DFT results

At the r2SCAN+rVV10 level, Rb₄OIBr (Cmcm) shows an I NQCC (absolute value) of 58.5 MHz, a highest I NQR frequency of 17.4 MHz, an electric field gradient V$_{zz}$ at Br of -1.77 ×10²¹ V/m², an EFG asymmetry parameter η at the Br site of 0.30, a Br NQCC (absolute value) of 13.2 MHz and a highest Br NQR frequency of 6.71 MHz.

According to HSE06, NH4F·NH3 (Pca21) has a calculated bandgap of 6.54 eV.

At the r2SCAN level, triclinic Zr$_{5}$Mg$_{2}$O$_{12}$ (P$\bar{1}$, no. 2) shows a shear modulus of 76.0 GPa, a Young's modulus E of 200 GPa, a Poisson's ratio ν of 0.32, a volumetric mass density of 5.20 g/cc, a hydrostatic bulk modulus of 183 GPa and a universal anisotropy index (5G_V/G$_{R}$ + K$_{V}$/K$_{R}$ − 6) of 0.51.

According to r2SCAN, AmPt (Cmcm) has a volume per atom of 23.6 Å^3/atom.

According to r2SCAN+U, trigonal Nb$_{2}$Mn$_{4}$O$_{9}$ (P$\bar{3}$c1, no. 165) has an electric field gradient V$_{zz}$ at Nb of 5.61 ×10²¹ V/m², an EFG asymmetry parameter η at the Nb site of 0.00, a Nb NQCC (absolute value) of 43.4 MHz and a highest Nb NQR frequency of 7.24 MHz.

According to r2SCAN+rVV10, tetragonal LuOI (P4/nmm, no. 129) has an O NQCC (absolute value) of 0.351 MHz, a highest O NQR frequency of 0.105 MHz, an electric field gradient V$_{zz}$ at I of -5.63 ×10²¹ V/m², an EFG asymmetry parameter η at the I site of 0.00, an I NQCC (absolute value) of 93.7 MHz and a highest I NQR frequency of 28.1 MHz.

At the r2SCAN+rVV10 level, monoclinic Rh$_{2}$RbCs$_{3}$O$_{6}$ (C2/m, no. 12) shows a T$_{N}$ of 2.9 K, a magnetic transition temperature (MFA) of 3.9 K, a θ$_{CW}$ of 1.1 K, a magnon band width of 3.6 meV, a largest spin-wave velocity of 0.70 km/s and a minimum spin-wave velocity of 0.44 km/s.

According to r2SCAN, the Mössbauer hyperfine parameters of 193Ir in tetragonal AlZrIr$_{2}$ (P4/mmm, no. 123) has a chemical isomer shift of Ir relative to iridium metal of 0.44 mm/s.